DFT results

Task: estimate the r²SCAN+rVV10 shifted to the HSE06 gap result for scandium sesquiselenide (Sc2Se3) in P2_1/m, #11.
Answer: long-wavelength limit of the optical refractive index n_∞ 2.79, ε_∞ 7.79, refractive index n (λ = 589 nm) 3.24, zero-frequency electronic birefringence Δn(0) 0.159, birefringence value (Δn) at λ = 589 nm 0.291 and optical absorption edge at 1 μm⁻¹ (direct transitions only) 2.12 eV

Task: estimate the r²SCAN shifted to the HSE06 gap result for barite-type europous sulfate.
Answer: refractive index at 589 nm for light polarized along a 1.74, index of refraction along b at a wavelength of 589 nm 1.72 and refractive index along the c axis at 589 nm 1.72
When EuSO4 (Pnma) is measured, the refractive index is 1.666 (BaSO4 type, single crystal, at 589 nm, least principal value) and the refractive index is 1.67 (BaSO4 type, single crystal, at 589 nm, greatest principal value).

Task: estimate the r²SCAN+U result for Rb8Ni3O8 in C2/m, #12.
Answer: mean atoms-in-molecules (AIM) basin volume for Rb 27.8 Å3, mean atoms-in-molecules (AIM) basin volume for Ni 18.9 Å3 and mean atoms-in-molecules (AIM) basin volume for O 19.1 Å3

Task: estimate the r²SCAN result for Ba4Sr2Y3Sb3O18 in P1, #1.
Answer: Ba 5p electron count per atom (filled states) 5.9, occupied Ba 5p band center relative to the valence band maximum -10.41 eV, Y 4d electron count per atom (filled states) 1.4, occupied Y 4d band center relative to the valence band maximum -2.34 eV, Sb 5s electron count per atom (filled states) 0.7 and occupied Sb 5s band center relative to the valence band maximum -7.16 eV

Q: What does r²SCAN give for V4W3Cr2 in C2/m, #12?
A: The V 3d electron count per atom (filled states) is 3.9, the E_F-referenced center of mass of the occupied V 3d partial DOS is -1.60 eV, the W 5d electron count per atom (filled states) is 5.0, the E_F-referenced center of mass of the occupied W 5d partial DOS is -2.45 eV, the Cr 3d electron count per atom (filled states) is 5.2 and the E_F-referenced center of mass of the occupied Cr 3d partial DOS is -1.72 eV.

Task: estimate the r²SCAN result for FeCoAl2 in I4/mmm.
Answer: ρλ along the worst axis 21.1 ×10⁻¹⁶ Ω m²

Q: What does r²SCAN+U give for NaNp2F8 in P-1, #2?
A: The Np 6d electron count per atom (filled states) is 1.0, the E_F-referenced center of mass of the occupied Np 6d partial DOS is -6.30 eV, the Np 5f electron count per atom (filled states) is 3.8, the E_F-referenced center of mass of the occupied Np 5f partial DOS is -1.29 eV, the F 2p electron count per atom (filled states) is 5.5 and the E_F-referenced center of mass of the occupied F 2p partial DOS is -5.32 eV.

Q: What does r²SCAN+U give for FeVAsO6 in P42nm?
A: The minimum As–O interatomic distance is 1.83 angstrom, the minimum V–O interatomic distance is 1.91 angstrom and the minimum Fe–O interatomic distance is 1.97 angstrom.

Q: What does r²SCAN+U give for SrMgVF6 in P-31c, #163?
A: The average spin moment m_s per V site including the moments it induces is 3 μ_B.

Q: What does HSE06 give for CrTiSe4 in P2/m, #10?
A: The calculated E_gap is 0.00 eV.

Task: estimate the r²SCAN+U result for Ca2LaUO6 in Pc, #7.
Answer: La 5d electron count per atom (filled states) 1.2, occupied La 5d band center relative to the valence band maximum -3.40 eV, La 4f electron count per atom (filled states) 0.2, occupied La 4f band center relative to the valence band maximum -2.65 eV, U 6d electron count per atom (filled states) 1.6 and occupied U 6d band center relative to the valence band maximum -4.00 eV

Q: What does r²SCAN+rVV10 give for PtCr2O8 in C2/m?
A: The V_zz(Cr) is 2.61 ×10²¹ V/m², the asymmetry parameter of the electric field gradient at Cr is 0.39, the Cr NQCC (absolute value) is 9.48 MHz and the position of the highest-frequency peak in the chromium NQR spectrum is 4.86 MHz.

Task: estimate the HSE06 result for TiFeCoIn in F-43m.
Answer: calculated E_gap 0.00 eV

Q: What does r²SCAN give for Ti3MoIn2 in Cmmm, #65?
A: The unscreened Drude plasma frequency ħω_p is 1.75 eV, the smallest principal Drude plasma energy ħω_p is 1.64 eV, the lowest plasmon frequency is 14.48 eV, the total solar absorptance of an opaque surface is 45 %, the light transmittance τ_v of a 10 nm layer is 17 % and the spectral width of the indefinite-permittivity range is 0.00 eV.

Task: estimate the r²SCAN+U+rVV10 result for Na2CeCuCl8 in P-1, #2.
Answer: Cu NQCC (absolute value) 73.9 MHz and position of the highest-frequency peak in the copper NQR spectrum 37.0 MHz

Q: What does r²SCAN give for indium trifluoride (InF3) in R-3c, #167?
A: The electron effective mass m_n* (density of states) is 0.50 m₀, the N_C (300 K) is 9e+18 cm^-3, the m_h* is 5.8 m₀, the m_dh* is 11 m₀, the N_V (300 K) is 8.9e+20 cm^-3 and the energy offset between the first and second valence bands is 0.00 eV.